First-principles data

Compound & Symmetry & Case & Method & Remark & Defect formation energy [eV] \\
\hline
BaPdZnAl & R3m, #160 & neutral antisite Zn on the Al sublattice (Zn_{Al}), 32-atom cell, from the pure elements & r²SCAN & - & 0.28 \\
PdNi7Ge2Si6 & Pm & neutral Ge interstitial, 32-atom cell, from the pure elements & MACE-MPA-0 (machine-learned potential) & - & 3.05 \\
TaIr7 & Fm-3m, #225 & neutral Ta vacancy (V_{Ta}), 32-atom cell, Ir-rich & r2SCAN+SOC & doubtful & 0.76 \\
HfZrMoRh & F-43m, #216 & neutral Zr vacancy (V_{Zr}), 32-atom cell, from the pure elements & r2SCAN+SOC & - & 4.94 \\
ordered Mg0.5Zn0.5Se & Cm, #8 & neutral Zn vacancy (V_{Zn}) (site 3 of 3), 24-atom cell, from the pure elements & LDA & doubtful: it includes the strain energy of another functional's geometry & 3.69 \\
Pd3Ag2Al & C2/m, #12 & neutral Pd vacancy (V_{Pd}) (13-fold site), 36-atom cell, from the pure elements & PBEsol & - & 1.53 \\
Ga5Al2As7 & I-4m2 & neutral As vacancy (site 1 of 4), 28-atom cell, from the pure elements & PBEsol & - & 2.79 \\
MgTiO3 & P-1, #2 & neutral Ti vacancy (V_{Ti}), 30-atom cell, from the pure elements & optB88-vdW & doubtful: it includes the strain energy of another functional's geometry & 15.20 \\
Pt4Cu2Al9 & P-1 & neutral Al vacancy (next to 6 Al and 5 Pt), 30-atom cell, from the pure elements & r2SCAN+SOC & doubtful: it includes the strain energy of another functional's geometry & 2.41 \\
Cr3GaHfSe8 & R3m, #160 & neutral Se vacancy (V_{Se}) (next to 3 Cr), 26-atom cell, from the pure elements & PET-OMat-S (machine-learned potential) & - & 2.14 \\
Ga5N2PAs2 & Cm & neutral Ga vacancy (next to 1 N), 30-atom cell, from the pure elements & MACE-MPA-0+D3(BJ) (machine-learned potential) & - & 1.92 \\
RhAl6Ge2 & P31m, #157 & neutral Al vacancy (V_{Al}) (11-fold site), 54-atom cell, from the pure elements & r²SCAN & doubtful & 0.32 \\
Hf4Co7Ge3Si3 & R3m, #160 & neutral Hf vacancy (V_{Hf}) (12-fold site), 34-atom cell, from the pure elements & HSE06 & doubtful: it includes the strain energy of another functional's geometry & 3.36 \\
HfZrCGe & P-6m2, #187 & neutral Ge vacancy (V_{Ge}) (next to 6 Zr), 32-atom cell, from the pure elements & PBEsol & doubtful & 2.50 \\
Sc5TeSe5 & P-1, #2 & neutral antisite Sc on the Se sublattice (Sc_{Se}) (site 1 of 3), 33-atom cell, from the pure elements & SevenNet-0 (machine-learned potential) & - & 2.63 \\
GaAl5PAs5 & Pmm2 & neutral Al-on-As antisite (site 5 of 5), 24-atom cell, from the pure elements & PET-OMat-S (machine-learned potential) & - & 3.38 \\